| Crystal | Symmetry | System | Method | Result | expt. |
|---|---|---|---|---|---|
| AcAlO3 | Pm-3m, no. 221 | - | DD-r²SCANH with spin-orbit coupling | calculated electronic band gap 6.5 eV | - |
| TiCo2B4 | Immm | - | r2SCAN | calculated density 6.18 g cm⁻³; energy relative to the most stable decomposition products 60 meV/atom; cohesive energy 6.11 eV/atom; density of states at the Fermi level 0.35 per eV per atom | - |
| MnO5V2 | Cmcm, no. 63 | (010) face | r²SCAN+U+rVV10 | E_vac − E_VBM 6.2 eV | - |
| Na2Mg(SO3)2·2H2O | P-1 | - | the RPA on parting layers (on PBEsol's orbitals, with r²SCAN+rVV10's spacing and relaxation) | ACFDT-RPA exfoliation energy E_exf 24.9 meV/Å² | - |
| Cu2SnZr | P63/mmc, no. 194 | - | PBEsol | incompressibility 132 GPa | - |
| AgP3Se6 | R3, no. 146 | - | r²SCAN+D4 | calculated density 4.70 g cm⁻³ | - |
| O28P8VZr3 | P1, no. 1 | - | r2SCAN | mean atomic volume 14 Å³ per atom | - |
| CaCu3O12V4 | R-3, no. 148 | - | r²SCAN+U | G 119 GPa; E 305 GPa | - |
| As3CsO8 | C2/c, no. 15 | - | r2SCAN | electronic contribution to the dielectric constant from r2SCAN 3.04 | - |
| CdCl2 | R-3m, no. 166 | NM calculation | r²SCAN+rVV10 | formation energy -1.4 eV/atom | CdCl2 (C19, R-3m): formation enthalpy = -391.5 kJ/mol (298.15 K) |
| Si4Ti5 | P41212, no. 92 | - | r2SCAN | mean atomic volume 15 Å³ per atom | - |
| HNb3Sn | Ama2, no. 40 | (102) face | r2SCAN | surface energy σ 2.1 J/m^2 | - |
| La4O4Se3 | Amm2, no. 38 | - | HSEsol | total magnetic moment per atom 0.0 μB/atom | - |
| Ag5In3Sr2 | Ibam, no. 72 | - | r2SCAN | calculated density 7.10 g cm⁻³; energy relative to the most stable decomposition products 43 meV/atom; cohesive energy 2.80 eV/atom; density of states at the Fermi level 0.44 per eV per atom | - |
| Pr3MgIn2 | P-3m1 | - | r2SCAN | formation energy -0.5 eV/atom | - |
| TlCuHfSe3 | Pnma | - | r²SCAN+rVV10 | G 22 GPa; E 55 GPa | - |